Calculated properties

r²SCAN+rVV10 predicts that SrSn2Sb2 in R-3m has a modulus of rigidity of 29 GPa and an elastic modulus of 70 GPa. the Bethe-Salpeter equation (on r²SCAN's bands) predicts that Mg6(NO3)(OH)7F4 in P21 has a lowest singlet exciton binding energy from the Bethe–Salpeter equation of 2.554 eV, an energy difference ΔE between the first non-dark singlet state and the lowest singlet state of 2554 meV and an E(S1) − E(T1) of 479.2 meV. DFT (r2SCAN) gives ThLa3Si8 in P6/mmm a formation enthalpy of -0.7 eV/atom. Boltzmann equation in r²SCAN gives AlHg2CsSe4 in P3_121 (temperature: 300) a directionally averaged lattice thermal conductivity κL at 300 K from the r2SCAN phonon BTE of 0.52 W/(m·K), a lattice thermal conductivity along the least conductive direction at 300 K (BTE, r2SCAN) of 0.23 W/(m·K), a ratio of maximum to minimum directional lattice thermal conductivity at 300 K from the Boltzmann transport equation with the r2SCAN functional of 2.84 and a mean relative phonon linewidth at 300 K (r2SCAN) of 2.8 %. r²SCAN with independent particles and HSE06's gap gives Y4Si3H4Br4F10 in P-1 a spread in the absorption edge across light polarizations of 2.41 eV, an ion-clamped dielectric constant within the independent-particle approximation (IPA) of 3.26, a photovoltaic efficiency limit for an absorber thickness of 500 nm of 2.8 % and a linear absorption coefficient at a wavelength of 589 nm of 0.00 per μm. r²SCAN+rVV10 gives TlGeTe2 in P-421m an average volume per atom of 35 Å3/atom. DFT (r2SCAN) gives Al4Mg3N6 in P-3m1 a net magnetization of 0.0 μB/atom. r²SCAN+rVV10 gives YZr4N4 in I4/m a net magnetization of 0.0 μB/atom. linear response in r²SCAN predicts that Au2In3 in P-3m1 has an electron-phonon coupling strength of 0.79. hybrid DFT (HSE06) gives ordered Ga0.75Al1.25O3 in R-3 (NM calculation) a calculated minimum direct energy gap of 6.07 eV and a crystal density of 5.00 g/cm³. r²SCAN+U predicts that Li2FeRhO4 in P2/m has an average volume per atom of 9 Å3/atom. DFT (r2SCAN) gives LuCuZnAs2 in P2/m a net magnetization of 0.0 μB/atom.